At the DFT-r2SCAN level, tetragonal AlNb$_5$P$_2$ (space group I4/mcm) shows an interband ε$_2$ averaged over 800–2500 nm of 38.